First-principles data

GaNiPdZr (F-43m)
functional: r2SCAN meta-GGA
formation enthalpy: -0.61 eV/atom

Sc2Si3 (Fdd2)
functional: HSE06 hybrid DFT
remark: doubtful: it includes the strain energy of another functional's geometry
formation enthalpy: -0.63 eV/atom

TaLiN2 (I-42d)
functional: DFT (PBEsol)
formation enthalpy: -1.05 eV/atom

LaCo2GeSi (I4mm)
functional: r2SCAN meta-GGA
formation enthalpy: -0.59 eV/atom

SnGe7As8Se8 (P2)
functional: PET-OMat-S+D3(BJ) (machine-learned potential)
formation enthalpy: -0.12 eV/atom

CdSbSe3 (R-3)
functional: DFT-LDA
formation enthalpy: -0.13 eV/atom

PbSr3Se4 (P4/mmm)
functional: DFT-LDA
formation enthalpy: -1.72 eV/atom

Si2CGe (I-42d)
functional: HSE06 hybrid DFT
remark: doubtful: it includes the strain energy of another functional's geometry
formation enthalpy: 0.13 eV/atom

Ag2SrS2 (I4_1/amd)
functional: DFT (PBEsol)
formation enthalpy: -0.90 eV/atom

TiVCN (I4_1md)
functional: rSCAN
remark: doubtful: it includes the strain energy of another functional's geometry
formation enthalpy: -1.21 eV/atom

Ga2S2Se (I4_1md)
functional: PET-OMAD-S (machine-learned potential)
formation enthalpy: -0.64 eV/atom

ordered AlAs0.25P0.75 (P3m1)
functional: PET-OMAD-S (machine-learned potential)
formation enthalpy: -0.53 eV/atom

AuFeBa2N (P4/mmm)
functional: DFT (PBEsol)
formation enthalpy: -0.49 eV/atom

Ga2PtRuTi2 (P-6m2)
functional: r2SCAN meta-GGA
formation enthalpy: -0.72 eV/atom

Ga2Ni4AgCo (I4/mmm)
functional: DFT (PBEsol)
formation enthalpy: -0.13 eV/atom

HgPb2S2Se (P-3m1)
functional: HSE06 hybrid DFT
formation enthalpy: -0.38 eV/atom

Ca3SeC3 (P-6m2)
functional: HSE06 hybrid DFT
formation enthalpy: -0.66 eV/atom

Al2Ga2Ca2Se3S5 (P1)
functional: r2SCAN+rVV10
formation enthalpy: -1.39 eV/atom

PtSn2SSe5 (P3m1)
functional: rVV10
formation enthalpy: -0.32 eV/atom

Hg3Cd3Se5Te (P3m1)
functional: DFT-LDA
remark: doubtful: it includes the strain energy of another functional's geometry
formation enthalpy: -0.34 eV/atom

SnRb2As2 (Ibam)
functional: optB88-vdW
formation enthalpy: -0.46 eV/atom

CuIn2O4 (P4/ncc)
functional: SevenNet-0 (machine-learned potential)
remark: not the ground state
formation enthalpy: -1.25 eV/atom

NbP2 (C2/m)
functional: SCAN
remark: doubtful: it includes the strain energy of another functional's geometry
formation enthalpy: -0.75 eV/atom

GaAlZn3CdNa2O8 (P1)
functional: MACE-MPA-0 (machine-learned potential)
formation enthalpy: -1.90 eV/atom

LiAs3O8 (C2/m)
functional: r2SCAN meta-GGA
formation enthalpy: -1.36 eV/atom

ReW2S5Te (Cm)
functional: MS1
remark: doubtful: it includes the strain energy of another functional's geometry
formation enthalpy: -0.42 eV/atom

ZnBeSi2As4 (I-4)
functional: r2SCAN meta-GGA
formation enthalpy: -0.28 eV/atom

Ga2InAsSb2 (Cm)
functional: DFT (PBEsol)
formation enthalpy: -0.14 eV/atom

ZrAg2MgSe4 (I-42m)
functional: DFT-LDA
remark: doubtful: it includes the strain energy of another functional's geometry
formation enthalpy: -0.67 eV/atom

Mo2BaK2O8 (R-3m)
functional: WC
remark: doubtful: it includes the strain energy of another functional's geometry
formation enthalpy: -2.35 eV/atom

CaAuAl (P4/nmm)
functional: HSE06 hybrid DFT
formation enthalpy: -0.66 eV/atom

Nb3N2 (R-3c)
functional: MACE-MPA-0 (machine-learned potential)
formation enthalpy: -1.01 eV/atom